Simulation summary

Ca₂Ru₃CoGe₄ (space group P4̄m2), point defect Fe_Ru (site 1 of 3), 1 in every 9 substituted | PET-OMat-S (machine-learned potential) | substitution energy 0.48 eV
Au₅Ag₄In₆ (space group Cm), point defect Ge_In (site 1 of 6), 1 in every 18 substituted | DFT-r2SCAN | substitution energy 0.63 eV
MoNi₂Si₂ (space group P4/mbm), point defect Zn_Si, 1 in every 12 substituted | DFT (LDA) (remark: doubtful: it includes the strain energy of another functional's geometry) | substitution energy 0.89 eV
Ba₂LaTaO₆ (space group R3̄), point defect Sr_Ta, 1 in every 4 substituted | N12 (remark: doubtful: it includes the strain energy of another functional's geometry) | substitution energy 9.08 eV
SrZn₁₁ (space group I4₁/amd), point defect Au_Zn (site 1 of 3), 1 in every 22 substituted | PET-OMat-S (machine-learned potential) | substitution energy -0.57 eV
In₄Ga₄Se₇Te (space group Pm), point defect Zn_In (site 1 of 4), 1 in every 8 substituted | PET-OMat-S+D3(BJ) (machine-learned potential) | substitution energy 0.34 eV
Bi₃S₄ (space group R3̄m), point defect I_S (3-fold site), 1 in every 16 substituted | PET-MAD-S 1.6 (machine-learned potential) (remark: doubtful: it includes the strain energy of another functional's geometry) | substitution energy 0.72 eV
CoIrSi₄ (space group P4/mmm), point defect Cu_Ir, 1 in every 4 substituted | SevenNet-0 (machine-learned potential) (remark: doubtful: it relaxed to a cell whose proportions differ from the given one's by over 8%) | substitution energy 1.71 eV
δ-Pd2Al3 (space group P-3m1), Ta substituting for Al (6-fold site), 1 in 27 | r2SCAN+SOC (remark: doubtful: it includes the strain energy of another functional's geometry) | substitution energy 2.53 eV
BaCaAg₂Zn₂ (space group C2/m), point defect Sr_Ca, 1 in every 4 substituted | vdW-DF-C09 (remark: doubtful: it includes the strain energy of another functional's geometry) | substitution energy 0.49 eV
Ba₂Pt₆GeAs (space group R3̄m), point defect P_As, 1 in every 4 substituted | r2SCAN-L (remark: doubtful: it includes the strain energy of another functional's geometry) | substitution energy -0.76 eV
Fe₃Co₄NiB₄ (space group Amm2), point defect Al_Co (next to 4 B, 2 Co and 9 Fe), 1 in every 12 substituted | MACE-MPA-0 (machine-learned potential) | substitution energy -0.28 eV
Pb₇S₃Se₄ (space group C2/m), point defect Cl_S (site 1 of 2), 1 in every 9 substituted | DFT (LDA) | substitution energy -0.26 eV
Pt3In2 (space group P63/mmc), Ga substituting for In (site 2 of 3), 1 in 16 | DFT-r2SCAN | substitution energy -0.04 eV
SrCaSn₂O₆ (space group Pmn2₁), point defect Sb_Ca, 1 in every 4 substituted | DFT-r2SCAN | substitution energy 6.85 eV
Hf3Zr3CN5 (space group Pmm2), As substituting for N (site 3 of 5), 1 in 10 | WC (remark: doubtful: it includes the strain energy of another functional's geometry) | substitution energy 5.14 eV
La₂CuSbS₅ (space group Ima2), point defect P_Sb, 1 in every 4 substituted | PBEsol+D3(BJ) (remark: doubtful: it includes the strain energy of another functional's geometry) | substitution energy 0.64 eV
Sc2SbTe (space group R-3m), Mo substituting for Sc, 1 in 14 | DFT-PBEsol | substitution energy 3.80 eV
Ta₃W (space group P4/mmm), point defect Mo_W, 1 in every 8 substituted | DFT-HSE06 | substitution energy -0.17 eV
Ta3W4Mo (space group P4/mmm), Nb substituting for Ta (site 2 of 2), 1 in 12 | DFT-PBEsol | substitution energy 0.13 eV
In5Ga3P8 (space group Cm), Se substituting for P (site 5 of 8), 1 in 24 | PET-MAD-S 1.6+D3(BJ) (machine-learned potential) | substitution energy -0.30 eV
Pd₅InGe (space group P4/mmm), point defect Zn_Pd (12-fold site), 1 in every 20 substituted | DFT-PBEsol | substitution energy -0.24 eV
orthorhombic beryllium silicon nitride (space group Pna2₁), substitutional vanadium impurity at the silicon site, 1 in every 8 substituted | DFT-PBEsol | substitution energy 2.45 eV
Hf₄N₅ (space group I4/m), point defect B_N (4-fold site), 1 in every 20 substituted | DFT-r2SCAN | substitution energy 4.30 eV
Cd₂InVAs₄ (space group I4̄), point defect Mo_V, 1 in every 4 substituted | PET-OMAD-S (machine-learned potential) | substitution energy 0.70 eV
LaPdGeN (space group P4/nmm), C substituting for N, 1 in 8 | rMS-RPBEl (remark: doubtful: it includes the strain energy of another functional's geometry) | substitution energy 1.75 eV
inverse Heusler Mn₂CoGe (space group F4̄3m), point defect Sb_Ge, 1 in every 8 substituted | PET-OMat-S (machine-learned potential) | substitution energy 1.05 eV
Mg₆Pt₅Au (space group P2/m), point defect Sn_Mg (next to 2 Au, 4 Mg and 6 Pt), 1 in every 12 substituted | SOGGA11 (remark: doubtful: it includes the strain energy of another functional's geometry) | substitution energy 0.71 eV
NbAu₂ (space group P6/mmm), point defect Pb_Au, 1 in every 18 substituted | DFT-HSE06 (remark: doubtful) | substitution energy 1.99 eV
Mo2Ru3Co3 (space group P-6m2), Mn substituting for Mo (site 2 of 2), 1 in 6 | DFT-PBEsol | substitution energy 0.53 eV
Hf2Mn3Ga (space group P63/mmc), Pb substituting for Ga, 1 in 6 | DFT-HSE06 (remark: doubtful: it includes the strain energy of another functional's geometry) | substitution energy 1.96 eV
In2Ga4P5As (space group P3m1), Pb substituting for Ga (site 2 of 4), 1 in 16 | DFT (LDA) (remark: doubtful: it includes the strain energy of another functional's geometry) | substitution energy 1.80 eV